First-principles data

According to r2SCAN+rVV10, BeO (wurtzite), Mg content 50% of cation sites (σ = 0, monodomain, single SQS configuration, Be24Mg24O48) has an e33 (clamped-ion) of -0.23 C/m², a piezoelectric tensor component e33, internal-displacement contribution of 2.50 C/m² and a C33 (clamped-ion) of 341 GPa.
According to r2SCAN+rVV10, wurtzite Al0.67Sc0.33N with Ga on 8.33% of the cation sites ((0001) film at +3% biaxial strain, one quasi-random Al28Sc16Ga4N48 cell, single domain) has an e33 (clamped-ion) of -0.31 C/m², a piezoelectric tensor component e33, internal-displacement contribution of 3.92 C/m² and a C33 (clamped-ion) of 329 GPa.
According to r2SCAN+rVV10, polar o-HfO2 with 3.12% of the cations replaced by Mg and 1.56% of the O sites left vacant as compensation ((001) film, +3% biaxial strain, Hf31MgO63 SQS cell, single domain, axis 1 = long axis, axis 3 ∥ P (fluorite reference)) has an e33 (clamped-ion) of 0.50 C/m², a piezoelectric tensor component e33, internal-displacement contribution of -2.87 C/m² and a C33 (clamped-ion) of 417 GPa.
According to r2SCAN+rVV10, Al0.75Sc0.25N (wurtzite), Ga content 8.33% of cation sites ((0001) film, -3% biaxial strain, one Al32Sc12Ga4N48 SQS, single-domain) has an e33 (clamped-ion) of -0.73 C/m², a piezoelectric tensor component e33, internal-displacement contribution of 2.02 C/m² and a C33 (clamped-ion) of 440 GPa.
At the r2SCAN+rVV10 level, Al0.75Sc0.25N (wurtzite), Ga content 25% of cation sites (σ = 0, monodomain, single SQS configuration, Al24Sc12Ga12N48) shows an e33 (clamped-ion) of -0.64 C/m², a piezoelectric tensor component e33, internal-displacement contribution of 2.56 C/m² and a C33 (clamped-ion) of 391 GPa.
At the r2SCAN+rVV10 level, Ca/Ta co-substituted Pca2₁ ZrO2 (Ca on 3.12% of cation sites, Ta on 6.25% of cation sites) (zero stress, single Zr29Ta2CaO64 SQS, single domain, axis 1 ∥ long axis, axis 3 ∥ P (fluorite reference)) shows an e33 (clamped-ion) of 0.65 C/m², a piezoelectric tensor component e33, internal-displacement contribution of -2.27 C/m² and a C33 (clamped-ion) of 423 GPa.
According to r2SCAN+rVV10, polar orthorhombic (Pca21) ZrO2 with Y on 3.12% of the cation sites and Ta on 3.12% of the cation sites (stress-free, one quasi-random Zr30YTaO64 cell, single domain, axis 1 the long one and 3 along the polarization as counted from fluorite) has an e33 (clamped-ion) of 0.66 C/m², a piezoelectric tensor component e33, internal-displacement contribution of -2.35 C/m² and a C33 (clamped-ion) of 423 GPa.
According to r2SCAN+rVV10, polar orthorhombic (Pca21) HfO2 with Ce on 25% of the cation sites (stress-free, one quasi-random Hf24Ce8O64 cell, single domain, axis 1 the long one and 3 along the polarization as counted from fluorite) has an e33 (clamped-ion) of 0.58 C/m², a piezoelectric tensor component e33, internal-displacement contribution of -2.04 C/m² and a C33 (clamped-ion) of 421 GPa.
At the r2SCAN+rVV10 level, wurtzite ZnO with Sr on 33.3% of the cation sites (stress-free, one quasi-random Zn32Sr16O48 cell, single domain) (remark: linear only in small strains) shows an e33 (clamped-ion) of -0.52 C/m², a piezoelectric tensor component e33, internal-displacement contribution of 1.58 C/m² and a C33 (clamped-ion) of 229 GPa.
According to r2SCAN+rVV10, polar orthorhombic (Pca21) HfO2 with Sr on 3.12% of the cation sites and compensating vacancies on 1.56% of the O sites ((111) film at 0% biaxial strain, one quasi-random Hf31SrO63 cell, single domain, axis 1 the long one and 3 along the polarization as counted from fluorite) has an e33 (clamped-ion) of 0.58 C/m², a piezoelectric tensor component e33, internal-displacement contribution of -1.97 C/m² and a C33 (clamped-ion) of 441 GPa.
At the r2SCAN+rVV10 level, Zn-Si co-doped wurtzite AlN with 16.7% Zn and 16.7% Si on the cation sites ((0001) film, -1% biaxial strain, one Al32Zn8Si8N48 SQS, single-domain) shows an e33 (clamped-ion) of -0.60 C/m², a piezoelectric tensor component e33, internal-displacement contribution of 1.63 C/m² and a C33 (clamped-ion) of 513 GPa.
At the r2SCAN+rVV10 level, orthorhombic Pca2_1 HfO2 with Al and Si on 12.5% and 6.25% of the cation sites and compensating V_O on 3.12% of the O sites (zero stress, single Hf26Al4Si2O62 SQS, single domain, axis 1 ∥ long axis, axis 3 ∥ P (fluorite reference)) shows an e33 (clamped-ion) of 0.42 C/m², a piezoelectric tensor component e33, internal-displacement contribution of -2.10 C/m² and a C33 (clamped-ion) of 448 GPa.
At the r2SCAN+rVV10 level, polar orthorhombic (Pca21) HfO2 with Ce on 6.25% of the cation sites, with the dopants filling adjacent cation planes in turn, normal to the polar phase's b axis (stress-free, Hf30Ce2O64 cell, single domain, axis 1 the long one and 3 along the polarization as counted from fluorite) shows an e33 (clamped-ion) of 0.63 C/m², a piezoelectric tensor component e33, internal-displacement contribution of -2.20 C/m² and a C33 (clamped-ion) of 444 GPa.
According to r2SCAN+rVV10, wurtzite AlN with substitutional Ca on 18.8% of cations, charge-compensated by N vacancies on 6.25% of the N sublattice (σ = 0, monodomain, single SQS configuration, Al39Ca9N45) has an e33 (clamped-ion) of -0.26 C/m², a piezoelectric tensor component e33, internal-displacement contribution of 1.53 C/m² and a C33 (clamped-ion) of 363 GPa.
According to r2SCAN+rVV10, polar orthorhombic (Pca21) Hf0.5Zr0.5O2 with Al on 3.12% of the cation sites, Y on 3.12% of the cation sites and compensating vacancies on 1.56% of the O sites (stress-free, one quasi-random Hf15Zr15AlYO63 cell, single domain, axis 1 the long one and 3 along the polarization as counted from fluorite) has an e33 (clamped-ion) of 0.58 C/m², a piezoelectric tensor component e33, internal-displacement contribution of -2.07 C/m² and a C33 (clamped-ion) of 436 GPa.
At the r2SCAN+rVV10 level, Sc-doped polar orthorhombic (Pca2_1) ZrO2 with Sc on 6.25% of cation sites, compensating vacancies on 1.56% and uncompensated vacancies on 3.12% of the O sites (zero stress, single Zr30Sc2O61 SQS, single domain, axis 1 ∥ long axis, axis 3 ∥ P (fluorite reference)) shows an e33 (clamped-ion) of 0.61 C/m², a piezoelectric tensor component e33, internal-displacement contribution of -2.51 C/m² and a C33 (clamped-ion) of 407 GPa.